Computed values

## Mg6IrRh2Cu3 (C2/m), at 12 GPa
PET-OMAD-S (machine-learned potential) results
cell volume per atom: 13.4 Å³/atom